{"formula": "ordered Mg0.5Hg0.5Se(010) surface", "sg": "Cm", "case": "6.4 Å thick", "xc": "PBEsol", "theoretical direct gap E_g,dir [eV]": 1.529}
{"formula": "Ta2WVS8", "sg": "P3m1", "case": "neutral S vacancy (site 1 of 8), 36-atom cell", "xc": "rVV10", "DOS within ~0.4 eV of E_F [states/eV per atom]": 0.424, "spin polarization around the Fermi energy [%]": -12.21, "net μ_spin per cell [μB]": 2.745, "max. atomic spin moment m_s [μB]": 0.844}
{"formula": "BeHgS2(11-20) surface", "sg": "R3m", "case": "3.7 Å thick", "xc": "r2SCAN+D4", "specific surface energy [J/m²]": 0.24}
{"formula": "Sr3In2Sn2", "sg": "Immm", "xc": "HISS", "DOS within ~0.4 eV of E_F [states/eV per atom]": 0.258}
{"formula": "W2Pd12InGa", "sg": "I4/mmm", "xc": "r2SCAN", "DOS within ~0.4 eV of E_F [states/eV per atom]": 0.618, "ΔE_mix vs. P4/mmm WPd6In and P4/mmm WPd6Ga [meV per atom]": 4.275}
{"formula": "Sr2AuAg3Al4", "sg": "C222", "case": "In_Al (site 2 of 3), substituted fraction x = 1/12", "xc": "mBEEF", "DOS within ~0.4 eV of E_F [states/eV per atom]": 0.455}
{"formula": "MgPb2Se3", "sg": "P-3m1", "case": "I substituting for Se (next to 6 Pb), 1 in 12", "xc": "r2SCAN", "remark": "doubtful", "ΔE_sub [eV]": 1.18}
{"formula": "ScBiO4", "sg": "P2/c", "xc": "PBEsol", "CBM effective mass [m₀]": 0.35}
{"formula": "NbW2Mo3", "sg": "Cmmm", "case": "(010) surface, 9.5 Å film", "xc": "PBEsol", "theoretical E_gap [eV]": 0.00}
{"formula": "Y4RuPt3(110) surface", "sg": "P4/mmm", "case": "12.1 Å thick", "xc": "optPBE-vdW", "remark": "doubtful: it includes the strain energy of another functional's geometry", "specific surface energy [J/m²]": 1.33}
{"formula": "ThNiAl(10-10) surface", "sg": "P-62m", "case": "18.0 Å thick", "xc": "r2SCAN", "specific surface energy [J/m²]": 1.59}
{"formula": "TlHgInCl6", "sg": "P312", "case": "neutral Cl vacancy, 27-atom cell", "xc": "AM05", "net μ_spin per cell [μB]": 1, "max. atomic spin moment m_s [μB]": 0.513}
{"formula": "Zr4AgZn(110) surface", "sg": "P4/mmm", "case": "6.9 Å thick", "xc": "BEEF-vdW", "workfunction [eV]": 4.12}
{"formula": "LaAgZn2(110) surface", "sg": "Fm-3m", "case": "12.1 Å thick", "xc": "HISS", "theoretical E_gap [eV]": 0.00}
{"formula": "YRuCu", "sg": "C2/m", "xc": "PBEsol", "DOS within ~0.4 eV of E_F [states/eV per atom]": 0.668}
{"formula": "hafnium germanate", "sg": "I41/a", "case": "vanadium-on-Ge substitution, substituted fraction x = 1/4", "xc": "r2SCAN", "net μ_spin per cell [μB]": 1, "max. atomic spin moment m_s [μB]": 0.800}
{"formula": "TaAlSi", "case": "(0001) thin film, ~11 Å thick, outermost Al replaced by Ge", "xc": "PBEsol", "remark": "doubtful: the average over energy may be far from the value at the Fermi level itself, and can even change the other way", "DOS within ~0.2 eV of E_F [states/eV per atom]": 0.556}
{"formula": "SrIr2Ge2", "sg": "I4/mmm", "case": "Ru_Ir, substituted fraction x = 1/10", "xc": "r2SCAN+SOC", "DOS within ~0.4 eV of E_F [states/eV per atom]": 0.279}
{"formula": "ordered Mg1.5Zn1.5La", "sg": "R3m", "case": "La_Mg^× (next to 4 La, 4 Mg and 6 Zn), simulation box of 32 atoms", "xc": "PBEsol", "DOS within ~0.4 eV of E_F [states/eV per atom]": 0.517}
{"formula": "ZrAsS(100) surface", "sg": "Immm", "case": "8.9 Å thick", "xc": "r2SCAN+SOC", "remark": "doubtful: it includes the strain energy of another functional's geometry", "specific surface energy [J/m²]": 1.22}
{"formula": "ordered Sn0.75Ge0.25Se(110) surface", "sg": "P2/c", "case": "10.5 Å thick", "xc": "PBEsol", "mean NN distance [angstrom]": 2.710, "film thickness (nucleus to nucleus) [angstrom]": 9.107, "min. internuclear distance [angstrom]": 2.531}
{"formula": "PtAg3", "sg": "I4/mmm", "xc": "HSE12s+SOC", "theoretical E_gap [eV]": 0.00}
{"formula": "YRhAu2", "sg": "I-4m2", "case": "Y_Au^× (site 2 of 2), simulation box of 32 atoms", "xc": "PBEsol", "DOS within ~0.4 eV of E_F [states/eV per atom]": 0.427}
{"formula": "MnCo2Sn3", "sg": "Cmmm", "xc": "r2SCAN", "volume [Å^3/atom]": 17.8}